Calculated properties

crystal & system & functional & remark & result \\
\hline
SiO2 on Si(110) & O dangling bond (backed by one Si) (charge -1; 5.8 Å into the amorphous SiO2 from the interface; nearest its centre are O at 0.0 Å, Si at 1.6 Å and Si at 1.8 Å) in a stack & PBEsol on HSE06 geometries & atoms' shifts narrowly missed their lab check; one small model of the interface; atoms move off their sites & defect-induced O 1s BE shift in the initial-state approximation (one atom, 0.0 Å from the defect center) -1.93 eV; defect-induced Si 2p BE shift in the initial-state approximation (one atom, 1.6 Å from the defect center) -0.94 eV; defect-induced Si 2p BE shift in the initial-state approximation (one atom, 1.8 Å from the defect center) -0.88 eV; defect-induced O 1s BE shift in the initial-state approximation (one atom, 2.4 Å from the defect center) -1.53 eV; defect-induced chemical shift of the oxygen 1s binding energy (initial state, one atom, lower-valued of 2 environments at 2.5 Å from the defect centre) -1.57 eV; initial-state O 1s core-level shift (CLS) in binding energy due to the defect for a single atom at 2.5 Å from its centre (higher in value of 2 inequivalent sites there) -1.39 eV \\
monoclinic-phase (001) HfO2 on top of a-SiO2 & O vacancy (charge +2; 1.5 Å into the monoclinic HfO2 from the interface; nearest its centre are O at 1.9 Å, Hf at 2.3 Å and Hf at 2.3 Å) in a stack & PBEsol on HSE06 geometries & atoms' shifts narrowly missed their lab check; one small model of the interface & defect-induced O 1s BE shift in the initial-state approximation (one atom, 1.9 Å from the defect center) 1.00 eV; defect-induced chemical shift of the hafnium 4f binding energy (initial state, one atom, lower-valued of 2 environments at 2.3 Å from the defect centre) 0.55 eV; initial-state Hf 4f core-level shift (CLS) in binding energy due to the defect for a single atom at 2.3 Å from its centre (higher in value of 2 inequivalent sites there) 0.83 eV; defect-induced chemical shift of the oxygen 1s binding energy (initial state, one atom, lower-valued of 2 environments at 2.5 Å from the defect centre) 0.63 eV; initial-state O 1s core-level shift (CLS) in binding energy due to the defect for a single atom at 2.5 Å from its centre (higher in value of 2 inequivalent sites there) 0.77 eV; defect-induced Hf 4f BE shift in the initial-state approximation (one atom, 2.5 Å from the defect center) 0.41 eV \\